Calculated properties

We ran r2SCAN+rVV10 on an unsupported orthorhombic GeO2(110) film (α-PbO2 type, Pbcn, 4 cation layers) (indices for (a, b, c) = (4.3, 5.3, 4.8) Å, 3 H2O(ads) per 33 Å² on each side) (remark: not checked against measurements) and found that its effective CN in cation plane 1, numbered from the surface inward and averaged over both faces is 5.9 and its effective CN in cation plane 2, numbered from the surface inward and averaged over both faces is 6.0.
We ran r2SCAN+rVV10 on a free-standing (111) film of 3 cation layers cut from non-polar orthorhombic (Pbcn) ZrO2 (indexed on a 5.0 × 5.6 × 5.2 Å cell, bare) (remark: not checked against measurements; the Pbcn crystal isn't quite a minimum; it may have no barrier to the lower form; only metastable) and found that its layer-resolved ECoN, cation layer 1 from the higher-E_vac surface is 4.8, its layer-resolved ECoN, cation layer 2 from the higher-E_vac surface is 5.7 and its layer-resolved ECoN, cation layer 3 from the higher-E_vac surface is 4.9.